{"formula": "α-GaN", "case": "W at the Ga position, charge +1, spin 1, about C3v symmetry, nucleus: Ga with 4 N at 1.93 to 1.99 Å, 3.16 Å from the atom with the most spin, mean of 3 alike", "xc": "r2SCAN on HSE06 geometries", "remark": "the isotropic part lacks core polarization; in a test radical the isotropic part was over 25% off the all-electron value", "isotropic hyperfine parameter a(⁶⁹Ga) [MHz]": 75.4, "⁶⁹Ga anisotropic hyperfine parameter b (A∥ = a + 2b) [MHz]": 2.86}